First-principles data

(NO2)H2F2(HF2) (C2/m) by the Bethe-Salpeter equation for an X-ray absorption spectrum (on r2SCAN's bands) => cross-section at the first peak of the N K edge by the Bethe-Salpeter equation 15.059 Mb